Simulation summary

The (1 1 0) surface of tetragonal TaPt2 (I4/mmm) (11.9 Å film) was studied in HSE03+SOC (remark: doubtful: it includes the strain energy of another functional's geometry), where its surface energy equals 1.97 J/m^2.
A Na-on-Ca substitution (Na_Ca) in trigonal CaInAlF6 (P312) (1 in 6) was studied in DFT (r2SCAN), where its energy of substitution equals 4.41 eV.
Within DFT (PBEsol), monoclinic ordered LaAs0.5Sb0.5 (C2/m) is found to have a cell parameter a of 6.289 angstrom, a b lattice parameter of 6.283 angstrom, a unit cell dimension c of 6.297 angstrom, a D_calc of 6.335 g/cc, a ⟨d_NN⟩ of 3.141 angstrom and a Sb–neighbour distance averaged over the 6 closest atoms of 3.145 angstrom.
The (100) surface of Ta4In (C2/m) (6.8 Å film) was studied in DFT (r2SCAN), where its ⟨d_NN⟩ equals 2.849 angstrom, its slab thickness d between the centres of the outermost atoms equals 5.445 angstrom and its shortest interatomic distance d_min equals 2.823 angstrom.
A Cd-on-Ag substitution (Cd_Ag) in tetragonal Sr2Ir3AgSn4 (P-4m2) (1 in 4) was studied in r2SCAN+SOC, where its density of states N(E) averaged over approximately E_F ± 0.4 eV equals 0.582 states/eV per atom.
Within DFT (r2SCAN), Pd substituting for P (site 4 of 4) in beta-ZnP2 (P21/c) (3.12% Pd) is found to have a cell parameter a of 8.807 angstrom, a b lattice parameter of 7.267 angstrom, a unit cell dimension c of 7.570 angstrom, a doped-site bond distance d_avg, averaged over the 4 nearest neighbours of 2.420 angstrom and a lattice volume change on a per-atom basis of 0.429 %.
Within DFT (PBEsol), tetragonal Fe4CoSb4 (I4/m) is found to have a D_calc of 8.261 g/cc, a ⟨d_NN⟩ of 2.492 angstrom, a cell parameter a of 9.045 angstrom, a unit cell dimension c of 3.780 angstrom, a Fe–neighbour distance averaged over the 9 closest atoms of 2.559 angstrom and a Co–neighbour distance averaged over the 9 closest atoms of 2.547 angstrom.
Neutral interstitial O (O_i) in trigonal ZnV2O4 (P3m1) (42-atom cell) was studied in WC, where its density of states N(E) averaged over approximately E_F ± 0.4 eV equals 0.514 states/eV per atom, its electron spin polarization in an energy window around E_F equals 80.25 %, its total spin magnetic moment of the cell equals 19.91 Bohr magnetons and its maximum spin magnetic moment on a single atom equals 1.795 Bohr magnetons.
Within MS-B86bl, Li substituting for Mg (site 1 of 3) in Mg3MoO6 (R3) (1 in 21) is found to have a total spin magnetic moment of the cell of 1 Bohr magnetons and a maximum spin magnetic moment on a single atom of 0.176 Bohr magnetons.
Within hybrid DFT (HSE06), the (010) surface of La6Ru2Zn (C2/m) (10.5 Å film) is found to have a density of states N(E) averaged over approximately E_F ± 0.2 eV of 0.765 states/eV per atom.
Within DFT (r2SCAN), the (0 0 1) surface of tetragonal ScAu4 (I4/m) (8.1 Å film) is found to have an E_vac − E_F of 4.34 eV.
Within optB88-vdW, the (0 1 0) surface of monoclinic IrSnTe4 (C2/m) (8.2 Å film) is found to have an E_vac − E_F of 4.75 eV.
Within DFT (PBEsol), the (100) surface of HgZn2SSe2 (I-4m2) (8.0 Å film) is found to have a valence band maximum below the vacuum level of 5.38 eV.
A neutral Si vacancy (V_Si) (site 2 of 4) in rhombohedral Ge7Si4C3 (R3m) (42-atom cell) was studied in hybrid DFT (HSE06), where its density of states N(E) averaged over approximately E_F ± 0.4 eV equals 0.119 states/eV per atom.
Within DFT (r2SCAN), the (1 0 0) surface of tetragonal MgCu2SiSe4 (I-42m) (11.3 Å film) is found to have a theoretical minimum direct band gap of 1.450 eV.
monoclinic ordered Na0.75Li0.25N3 (C2/m) was studied in PET-MAD-S 1.6 (machine-learned potential), where its compression modulus equals 27 GPa.
Within r2SCAN+D3(BJ), a sheet of NbW3S8 (Pm) (2 layers) is found to have a density of states N(E) averaged over approximately E_F ± 0.2 eV of 0.273 states/eV per atom.
In2AlP2As (P3m1) was studied in hybrid DFT (HSE06), where its theoretical largest energy gap near the Fermi level equals 1.382 eV and its theoretical ε(lowest unoccupied) − ε(highest occupied) equals 1.382 eV.
A thin (001)-oriented layer of MnAl2Ge (about 8 Å thick (on the ordered crystal's own axes), with Tl for the outermost Al) was studied in DFT-LDA, where its density of states N(E) averaged over approximately E_F ± 0.2 eV equals 0.810 states/eV per atom, its electron spin polarization in an energy window around E_F equals -64.02 % and its maximum spin magnetic moment on a single atom equals 2.100 Bohr magnetons.
Within vdW-DF2, orthorhombic Zr6NbBi (Amm2) is found to have a V/N of 24.3 Å3/atom.
Ti2TaMoC3 (P-1) was studied in r2SCAN+SOC, where its density of states N(E) averaged over approximately E_F ± 0.4 eV equals 0.415 states/eV per atom.
A Mg-on-Cu substitution (Mg_Cu) (6-fold site) in tetragonal CuFeSe2 (P-42m) (1 in 8) was studied in DFT (r2SCAN), where its maximum spin magnetic moment on a single atom equals 3.470 Bohr magnetons.
Within HSE06+D3(BJ), monoclinic ordered HfS1.6Se0.4 (C2/m) (remark: doubtful) is found to have an effective mass of electrons of 0.59 mₑ.
monoclinic TiNbCo2Si2 (Cm) was studied in DFT-LDA, where its density of states N(E) averaged over approximately E_F ± 0.4 eV equals 0.623 states/eV per atom.